Calculated properties

r²SCAN+U run on F₆NbV (space group P1̄) finished: spin polarisation of a current along its best direction = 0.0 %, largest altermagnetic splitting = 0.00 eV, mean altermagnetic splitting = 0.000 eV
DFT-r2SCAN run on CoRuO4 (space group I41md) finished: spin polarisation of a current along its best direction = 0.0 %, largest altermagnetic splitting = 0.00 eV, mean altermagnetic splitting = 0.000 eV, lead of the best altermagnetic order over the best other = -9.4 meV per magnetic atom
DFT-r2SCAN run on As₂Co₃Mn₅ (space group P4₂/mmc) finished: spin polarisation of a current along its best direction = 0.0 %, largest altermagnetic splitting = 0.44 eV, mean altermagnetic splitting = 0.095 eV, lead of the best altermagnetic order over the best other = 12.3 meV per magnetic atom
DFT-r2SCAN run on MnP-type iron monosulfide finished: spin polarisation of a current along its best direction = 70 %, largest altermagnetic splitting = 0.58 eV, mean altermagnetic splitting = 0.073 eV, lead of the best altermagnetic order over the best other = 159.2 meV per magnetic atom
DFT-r2SCAN run on KCrO2 (space group R-3m) finished: spin polarisation of a current along its best direction = 0.0 %, largest altermagnetic splitting = 0.00 eV, mean altermagnetic splitting = 0.000 eV
DFT-r2SCAN run on Mn₂NNi₂ (space group P4/mmm) finished: spin polarisation of a current along its best direction = 0.0 %, largest altermagnetic splitting = 0.00 eV, mean altermagnetic splitting = 0.000 eV, lead of the best altermagnetic order over the best other = -66.6 meV per magnetic atom
r²SCAN+U run on MnO₄Te (space group I4₁md) finished: spin polarisation of a current along its best direction = 0.0 %, largest altermagnetic splitting = 0.00 eV, mean altermagnetic splitting = 0.000 eV, lead of the best altermagnetic order over the best other = -62.1 meV per magnetic atom
r²SCAN+rVV10 run on K2MnS2 (space group Ibam) finished: spin polarisation of a current along its best direction = 0.0 %, largest altermagnetic splitting = 0.00 eV, mean altermagnetic splitting = 0.000 eV